Calculated properties

Calculations on ordered Cs0.5Rb0.5KAuP (space group No. 6) with r2SCAN yield a volume of 31 Å³ per atom.

Calculations on Cd3Zn2STe4 (space group Cm) (-2.4% biaxial strain in the (010) plane) with r2SCAN yield a volume of 29 Å³ per atom.